Calculated properties

At the SevenNet-0 (machine-learned potential) level, AgAuCd4Ga2O8 (C2) shows a maximum phonon frequency at Γ (simulation cell) of 581.8 cm⁻¹. At the MACE-MPA-0+D3(BJ) (machine-learned potential) level, orthorhombic MgBe$_{5}$NiO$_{8}$ (Immm, orthorhombic) (remark: doubtful: it relaxed to a cell whose proportions differ from the given one's by over 8%) shows a maximum phonon frequency at Γ (simulation cell) of 700.3 cm⁻¹ and a ΔH$_{mix}$ relative to Mg$_{6}$NiO$_{8}$ (Fm$\bar{3}$m) and Be$_{6}$NiO$_{8}$ (Fm$\bar{3}$m) of 50.65 meV per atom. According to MACE-MPA-0 (machine-learned potential), orthorhombic Sr$_{2}$Sc$_{4}$S$_{5}$O$_{3}$ (Amm2, orthorhombic) has a maximum phonon frequency at Γ (simulation cell) of 486.1 cm⁻¹. According to PET-MAD-S 1.6 (machine-learned potential), CsRb3Tl2Cl10 (Pmm2) has a maximum phonon frequency at Γ (simulation cell) of 305.9 cm⁻¹. According to rigid-ion Morse (force field), monoclinic BaCaAl$_{4}$O$_{8}$ (Pm, monoclinic) has a maximum phonon frequency at Γ (simulation cell) of 825.6 cm⁻¹ and a ΔH$_{mix}$ relative to CaAl$_{2}$O$_{4}$ (P21/m) and BaAl$_{2}$O$_{4}$ (P21/m) of 35.55 meV per atom. According to MACE-MPA-0 (machine-learned potential), orthorhombic BaSrLa$_{2}$V$_{2}$O$_{8}$ (Amm2, orthorhombic) has a maximum phonon frequency at Γ (simulation cell) of 602.0 cm⁻¹. At the BEEF-vdW level, orthorhombic Tl$_{2}$LiAgIBrCl$_{2}$ (Pmm2, orthorhombic) shows a maximum phonon frequency at Γ (simulation cell) of 284.4 cm⁻¹. According to PET-MAD-S 1.6 (machine-learned potential), tetragonal ZrTi$_{3}$N$_{4}$H$_{4}$ (I4mm, tetragonal) has a maximum phonon frequency at Γ (simulation cell) of 1130 cm⁻¹.